Simulation summary

tetragonal TiW2Cu (space group P4mm) / EAM (force field) (remark: doubtful: it relaxed to a cell whose proportions differ from the given one's by over 8%) / atomic volume: 16 A^3/atom
cubic CuS (space group F-43m) / DFT (r2SCAN) / formation enthalpy: -0.3 eV atom⁻¹ [measured: CuS (P63/mmc): formation enthalpy -53.1 kJ/mol (298 K)]